Calculated properties

bare 2×2-reconstructed Si(111) containing adatoms and rest atoms, following chlorine adsorption to 7.8 × 10¹⁴ cm⁻², 1.53 nm² cell by r2SCAN+rVV10 (remark: a rebuilt layer, which a real surface needn't reach; from a provisional projection) -> back-bond strength as mean ICOHP before modification, Si–Si bonds that stay intact at surface Si bonding to 1 added Cl -5.07 eV, back-bond strength as mean ICOHP after modification, intact Si–Si bonds of surface Si bonded to 1 added Cl -5.54 eV
gaseous BMe2(SiMe3), name: dimethyl(trimethylsilyl)borane by binary-encounter-Bethe (BEB) theory on Hartree-Fock orbitals with an ωB97M-V threshold (remark: not checked against measurements) -> electron-impact total ionization cross section (TICS) at 10 eV 0.224 Å², electron-impact total ionization cross section (TICS) at 12 eV 0.732 Å², electron-impact total ionization cross section (TICS) at 15 eV 2.28 Å², electron-impact total ionization cross section (TICS) at 20 eV 7.12 Å², electron-impact total ionization cross section (TICS) at 30 eV 13.8 Å², electron-impact total ionization cross section (TICS) at 50 eV 19.1 Å²
amorphous indium gallium zinc oxide with an atomic ratio of In:Ga:Zn = 1:1:2, O atom (of a hydroxyl; neighbours In at 2.18 Å (which has 6 O), In at 2.19 Å (6 O); H at 0.970 Å; 0.97 Å from the defect) at interstitial H (charge +1; as a hydroxyl; nearest metals In at 2.7 Å, In at 2.8 Å, Zn at 2.9 Å, Zn at 2.9 Å and Ga at 3.1 Å), 1 eV broadening, energy scale calibrated to ZnO's measured peak by r2SCAN with a full core hole (remark: such values missed their lab check; a learned potential made the glass) -> photon energy at which the O K-edge absorption cross section first reaches 0.25 Mb 532.89 eV, normalized first moment of the O K-edge XAS spectrum over 528–548 eV 539.13 eV, energy of the 1st of 3 peaks in the oxygen K-edge X-ray absorption spectrum 534.5 eV, O K-edge XAS peak position (peak 2 of 3) 537.7 eV, photon energy at the 3rd of 3 O K-edge absorption maxima 545.4 eV
hydroxylated monoclinic ZrO₂(1̄11) surface (4.5 bridging OH/nm²), F atom (bonded to Xe) of intact adsorbed XeF2, coverage 0.75 per nm² by PBEsol ΔSCF on r2SCAN+rVV10 geometries (remark: not checked against measurements; at best metastable, as a reacted form is lower; less sure, as electrons probably drifted into a level that the hole pulls down) -> ΔBE(F 1s) vs. F bonded to Xe in XeF₂(g) -1.63 eV
HfC (Fm-3m), Ag migration by the vacancy mechanism, on Hf's site, paired with a vacancy of Hf by PBEsol on r2SCAN geometries (remark: the same calculation in r2SCAN missed its lab check; an upper bound; a lower path may be missing) -> activation energy of diffusion at a fixed vacancy concentration 3.37 eV
[Ti(C₂H₃O₃)(OH)(H₂O)₄]2+ in water, octahedral, singlet, ligand bound by 1 alcohol O, protonated at carboxyl O; ligand, in any protonation state: glycolate by B3LYP-D4/C-PCM with no outer waters -> bond distance d(O–H) for the H with the most positive atomic charge 0.973 angstrom, zero-point energy correction 448.8 kJ mol⁻¹, coordination number of Ti 6
hydroxylated monoclinic HfO₂(1̄11), 2.3 terminal and 2.3 bridging OH groups per square nanometre, after 4.6 OH-to-fluorine exchanges per square nanometre, one impact of a neutral 25 eV Ar atom, incident along the normal, aimed at a point 0.1 Å from the highest Hf atom, on a line that passes 1.88 Å from F 0.6 Å above the top and 0.10 Å from Hf 0.4 Å below the top, slab at 0 K by r²SCAN (remark: not checked against measurements; one trajectory, not a mean; too near zero to tell its sign) -> residual energy change ΔE (relaxed slab and departed species at rest minus unperturbed slab and free projectile) 0.01 eV
amorphous In2O3, mean spectrum of 8 random O atoms, defect-free, quenched sample 7, 1 eV broadening, energy scale calibrated to ZnO's measured peak by r2SCAN with a full core hole (remark: such values missed their lab check; a learned potential made the glass) -> photon energy at which the O K-edge absorption cross section first reaches 0.25 Mb 531.43 eV, normalized first moment of the O K-edge XAS spectrum over 528–548 eV 538.19 eV, energy of the 1st of 2 peaks in the oxygen K-edge X-ray absorption spectrum 533.3 eV, O K-edge XAS peak position (peak 2 of 2) 538.1 eV
cubic scandium oxide (Ia3̄, No. 206), Mn hopping between interstitial positions, path: the lowest for long-range travel, charge +3 by r²SCAN (remark: not checked against measurements) -> migration barrier Em 0.94 eV
a bilayer of ZrSSe (S-Zr-Se from the bottom) on ZrS2 sliding from AbC AbC to AbC BcA stacking, sites lettered from the bottom, anions in capitals, strained to a common lattice by LDA (remark: not checked against measurements) -> maximum lateral shear stress between the layers, starting from AbC AbC stacking 566 MPa
non-crystalline Ga-Zn oxide of metal composition Ga:Zn = 5:1, O atom (bonded to 2 Ga and 1 Zn at 1.83 to 1.99 Å), defect-free, quenched sample 4 by HSE06 on r2SCAN geometries (remark: such values missed their lab check; a learned potential made the glass) -> ¹⁷O quadrupole coupling C_Q (eQV_zz/h) 5.73 MHz
vapor-phase conversion of ReF₆ and BH₃ into ReHF₅ and BH₂F by exchange of ligands by ωB97X-D3(BJ) -> Re–F interatomic distance for the bond that reacts in the first reactant 1.82 angstrom, MBO(Re–F) for the reacting bond in the first reactant 1.07, Hirshfeld charge of Re in the first reactant 0.92 e, B–H interatomic distance for the bond undergoing reaction in the second reactant 1.20 angstrom, Mayer bond order in reactant 2 of the B–H bond involved in the reaction 0.98, Hirshfeld charge on B in the second reactant 0.18 e